Within r2SCAN, the Y2Mo3Ge4(010) surface (space group Pnma, no. 62) is found to have a work function of 4.05 eV.
Hf2AlGe3 (space group Amm2, no. 38) was studied in r2SCAN, where its density equals 9.40 g/cm³, its energy above competing phases equals 51 meV/atom, its cohesive energy equals 5.12 eV/atom and its states at Fermi level equals 0.27 per eV per atom.